First-principles data

PBEsol run on MnP-type NiSi [Pnma], +0.5% uniaxial strain along [010] finished: longest distance from Ni to its first shell of neighbours = 2.661 Å, mean transverse strain = -0.203 %
PBEsol run on FeNiBi2 [Cmmm], uniaxially strained by +1.2% along [100] finished: longest distance from Ni to its first shell of neighbours = 2.789 Å, mean transverse strain = -0.427 %
PBE run on Fe2RuPd2Ni3 [Pmm2], under biaxial strain of -1.5% in the (010) plane finished: longest distance from Ni to its first shell of neighbours = 2.666 Å, strain normal to the (010) plane = 1.597 %
PBE+D3(BJ) run on NiSbTe4 [P2/m], -1.6% uniaxial strain along [100] finished: longest distance from Ni to its first shell of neighbours = 2.634 Å
PBEsol run on Fe3NiB4 [Imm2], uniaxially strained by -3% along [001] finished: longest distance from Ni to its first shell of neighbours = 2.135 Å, mean transverse strain = 0.923 %
r2SCAN run on Ni3B [Pnma], 3 GPa finished: longest distance from Ni to its first shell of neighbours = 2.023 Å, change in volume = -1.166 %
PBE run on Fe3CoNi2 [C2/m], under biaxial strain of +2% in the (001) plane finished: longest distance from Ni to its first shell of neighbours = 2.569 Å, strain normal to the (001) plane = -2.391 %
PBE run on Co3NiSi8 [Cmmm], at 16 GPa finished: longest distance from Ni to its first shell of neighbours = 2.291 Å, change in volume = -7.403 %
PBEsol run on Mn2PtNi5 [Cmmm], uniaxially strained by +1% along [100] finished: longest distance from Ni to its first shell of neighbours = 2.626 Å, mean transverse strain = -0.357 %
r2SCAN run on NiCrO4 [Cmcm], uniaxially strained by +1% along [100] finished: longest distance from Ni to its first shell of neighbours = 2.038 Å, mean transverse strain = -0.405 %
LDA run on PtNi6CuAl8 [Pmmm], -0.5% uniaxial strain along [001] finished: longest distance from Ni to its first shell of neighbours = 2.473 Å, mean transverse strain = 0.216 %
PBE run on Fe3Co2Ni [Cmmm] finished: longest distance from Ni to its first shell of neighbours = 3.022 Å